DFT (r2SCAN) run on Al2Mg3Si3O12 (Ia-3d), calculated at 300 K finished: Γ_4ph as a percentage of Γ_total for heat-carrying phonons = 12, tunnelling contribution as a percentage of thermal conductivity = 49
DFT (r2SCAN) run on K2Al(SO4)F3 (Pbcn), at 300 K finished: Γ_4ph as a percentage of Γ_total for heat-carrying phonons = 9, tunnelling contribution as a percentage of thermal conductivity = 27
DFT (r2SCAN) run on euclase (BeAlSiO5H), calculated at 300 K finished: Γ_4ph as a percentage of Γ_total for heat-carrying phonons = 3, tunnelling contribution as a percentage of thermal conductivity = 2
r²SCAN+U run on LiMn3(HSeO3)6(SeO3)2 (R-3), at 300 K finished: Γ_4ph as a percentage of Γ_total for heat-carrying phonons = 7, tunnelling contribution as a percentage of thermal conductivity = 31
r²SCAN+U+rVV10 run on V2Te2O7F2 (P-1), calculated at 300 K finished: Γ_4ph as a percentage of Γ_total for heat-carrying phonons = 17, tunnelling contribution as a percentage of thermal conductivity = 13
r²SCAN+rVV10 run on AuSO4 (gold(II) sulfate) (P-1), calculated at 300 K finished: Γ_4ph as a percentage of Γ_total for heat-carrying phonons = 14, tunnelling contribution as a percentage of thermal conductivity = 6
DFT (r2SCAN) run on K6Si2O7 (P21/c), at 300 K finished: Γ_4ph as a percentage of Γ_total for heat-carrying phonons = 15, tunnelling contribution as a percentage of thermal conductivity = 43
DFT (r2SCAN) run on La(H2PO2)3 (lanthanum(III) hypophosphite) (P-1), calculated at 300 K finished: Γ_4ph as a percentage of Γ_total for heat-carrying phonons = 8, tunnelling contribution as a percentage of thermal conductivity = 15
DFT (r2SCAN) run on Na3SbO3 (I-43m), calculated at 300 K finished: Γ_4ph as a percentage of Γ_total for heat-carrying phonons = 6
r²SCAN+U run on FeMgP4O12 (C2/c), calculated at 600 K finished: Γ_4ph as a percentage of Γ_total for heat-carrying phonons = 29, tunnelling contribution as a percentage of thermal conductivity = 41
DFT (r2SCAN) run on Ca3Rh(CN)3 (P63/m), at 300 K finished: Γ_4ph as a percentage of Γ_total for heat-carrying phonons = 10, tunnelling contribution as a percentage of thermal conductivity = 13
r²SCAN+rVV10 run on Mn3PtS8 (R-3m), at 600 K finished: Γ_4ph as a percentage of Γ_total for heat-carrying phonons = 12
DFT (r2SCAN) run on calcite (calcium carbonate), calculated at 300 K finished: Γ_4ph as a percentage of Γ_total for heat-carrying phonons = 17, tunnelling contribution as a percentage of thermal conductivity = 12
DFT (r2SCAN) run on CuHPO4 (copper(II) hydrogen phosphate) (R-3), calculated at 300 K finished: Γ_4ph as a percentage of Γ_total for heat-carrying phonons = 3, tunnelling contribution as a percentage of thermal conductivity = 10
r²SCAN+rVV10 run on C4H4Li2O6 (lithium tartrate) (C222_1), calculated at 300 K finished: Γ_4ph as a percentage of Γ_total for heat-carrying phonons = 11, tunnelling contribution as a percentage of thermal conductivity = 8
DFT (r2SCAN) run on RuYb2H6 (Fm-3m), calculated at 300 K finished: Γ_4ph as a percentage of Γ_total for heat-carrying phonons = 24, tunnelling contribution as a percentage of thermal conductivity = 3